When Li$_{\mathrm{Al}}$-Ti$_{\mathrm{Al}}$ in 2H-aluminum nitride (charge +1, spin 1, about C1 symmetry, nucleus: Al with 4 N at 1.87 to 1.89 Å, 1.89 Å from the atom with the most spin) is calculated with DD-PBE0 on HSE06 geometries (remark: the ground state is unsure; the isotropic part lacks core polarization), the isotropic hyperfine parameter a for ²⁷Al is -14.5 MHz and the b(²⁷Al) = (A$_∥$ − A$_{iso}$)/2 is 0.77 MHz.

We ran PBEsol on HSE06 geometries on F$_{\mathrm{O}}$-F$_{\mathrm{O}}$ in sapphire (alumina) (charge -1, spin 1/2, about C1 symmetry, nucleus: Al with 1 F at 1.89 Å and 2 O at 1.89 to 1.93 Å, with the most spin) (remark: this charge is never the stable one; the isotropic part lacks core polarization) and found that its isotropic hyperfine parameter a for ²⁷Al is 10.1 MHz and its b(²⁷Al) = (A$_∥$ − A$_{iso}$)/2 is 32.6 MHz.